1. GaRh5S8 (I-4m2), neutral Rh vacancy (V(Rh)) (6-fold site), 28-atom cell, from the pure elements: HSE06 (remark: doubtful: it includes the strain energy of another functional's geometry) defect formation energy 1.8 eV
2. Sr2CoVO6 (Fm-3m): PET-OMat-S (machine-learned potential) cell volume per atom 11 Å3/atom